CaWN2 (P6_3/mmc) by DFT (PBE) → V/N 11 Å³ per atom
Sc3Zr (P6_3/mmc) by DFT (PBE) → V/N 24 Å³ per atom
MnIrBe2 (Fm-3m) by r2SCAN meta-GGA → V/N 11 Å³ per atom
TlBiTe2 (P-3m1) by r2SCAN+rVV10 → V/N 35 Å³ per atom
Pt7Pb (I4/mmm) by r2SCAN meta-GGA → calculated band gap 0.0 eV
TlLaHf2S6 (P2_1/m) by r2SCAN+rVV10 → magnetic moment 0.0 Bohr magnetons per atom
NiAsP (P2_13) by r2SCAN meta-GGA → V/N 15 Å³ per atom
Eu3Cu2P2N (I4/mmm) by r2SCAN+U, with Eu²⁺ and U = 5 eV → energy position of the first unoccupied 4f state from r²SCAN+U 9.3 eV, r2SCAN+U energy of the highest occupied 4f state -0.5 eV
LiMn4O5 (C2/m) by r2SCAN meta-GGA → density ρ 5.08 g/cm3, energy above the convex hull of competing phases 24 meV per atom, E_coh 4.87 eV atom⁻¹, DOS at the Fermi level 0.15 per eV per atom
LuBiO3 (Ccc2) by r2SCAN+rVV10 → formation energy per atom -2.5 eV atom⁻¹
NaBaSb (P6_3/mmc) by r2SCAN meta-GGA → density ρ 4.44 g/cm3, energy above the convex hull of competing phases 40 meV per atom, E_coh 2.92 eV atom⁻¹
VOs2 (Pnma) by r2SCAN meta-GGA → formation energy per atom -0.1 eV atom⁻¹